zinc-blende GaAs in F-43m, O on As's site next to Se on As's site, charge +1, spin 1/2, about Cs symmetry, nucleus: As with 4 Ga at 2.45 to 2.46 Å, 6.22 Å from the atom with the most spin, mean of 2 alike / r²SCAN on HSE06 geometries (remark: this charge is never the stable one; rough, as it's sensitive to the k-mesh) / quadrupole coupling eQVzz/h of ⁷⁵As: -6.37 MHz